Computed values

compound & case & method & mean electron mass [electron masses] \\
\hline
rhombohedral perovskite lanthanum aluminum oxide & +1.2% shear, axes [1-100] and [11-20] & GGA-PBEsol & 0.63 \\